DFT results

reaction Al(CH₃)₂Cl* + TaF₅* → Al(CH₃)₂ClF* + TaF₄* on the Al-terminated Al₃Ta(110) surface; r2SCAN+rVV10//rev-vdW-DF2 (remark: the same calculation in rev-vdW-DF2 missed its lab check; further bonds break past the saddle); barrier height from the separately adsorbed reactants: 0.30 eV
conversion of surface-bound Al(CH₃)₂ and MoF₆ into surface-bound Al(CH₃)₂F and MoF₅ on Mo(111); optB88-vdW//rev-vdW-DF2 (remark: the same calculation in rev-vdW-DF2 missed its lab check; a lower minimum lies just before the saddle; the top lies below the separated reactants or products); barrier height from the separately adsorbed reactants: -1.02 eV